Computed values

Crystal & Space group & System & Method & Remark & Result \\
\hline
rhombohedral Ag2Mn3VO8 & #166 & - & DFT-r2SCAN & doubtful: it includes the strain energy of another functional's geometry & energy of formation -1.70 eV per atom \\
WMoSe4 & - & sheet, +1.5% uniaxial strain in its plane, at right angles to a shortest lattice vector & WC & - & theoretical band gap 1.41 eV \\